Lu2U3O10 (P-1) by r2SCAN meta-GGA → cell volume per atom 13 Å³ per atom
Au1 F6 Fe1 (R-3) by r2SCAN+U → largest atomic magnetic moment 4.00 Bohr magnetons, saturation magnetization 0.33 T, energy advantage of parallel spin alignment over the best alternative arrangement 65 meV per magnetic atom
F5 Na1 Ti1 (P2_1/c) by r2SCAN+rVV10 → cell volume per atom 13 Å³ per atom
boron oxyfluoride (Pmn2_1) by HSE06+D3 → computed E_g^dir 11.18 eV, ρ_calc 2.80 g/cm³
C2 Ni1 Rb2 (P-3m1) by r2SCAN+rVV10 → heat of formation 0.1 eV per atom
Cu1 Lu1 Te2 (P3m1) by r2SCAN+rVV10 → magnetization M 0.0 μB per atom
CaFe2O4 (I-4) by DFT (PBE) → ρ_calc 3.33 g/cm³, formation energy ΔE_cp relative to the most competing phases -2 meV atom⁻¹, atomization energy per atom 5.25 eV per atom [experiment: CaFe2O4 (Pnma): density 4.68 g/cm³]
CsAg3Te2 (C2/m) by r2SCAN+rVV10 → magnetization M 0.0 μB per atom